DFT results

1. rhombohedral TiPt2Al4 (space group #166), (0001) slab, 13.8 Å thick layer: HSE12s (remark: doubtful: it includes the strain energy of another functional's geometry) surface energy σ 1.55 J/m²
2. cubic calcium fluoride (space group #225): HSE12 calculated widest DOS gap near the Fermi level EF 10.02 eV, calculated energy of the lowest unoccupied state relative to the highest occupied state 10.02 eV [lab value: band gap = 11.8 eV (indirect)]
3. monoclinic zirconium trisulfide (space group #11), Fe substitutional on S (FeS) (site 1 of 3), doped with 4.17% iron: rVV10 net spin magnetic moment per cell 2 μ_B, largest local spin magnetic moment μ_spin 2.110 μ_B
4. 4H-niobium diselenide, Zr substitutional on Nb (ZrNb) (site 3 of 3), substitution level 1/12: rVV10 energy of substitution -0.76 eV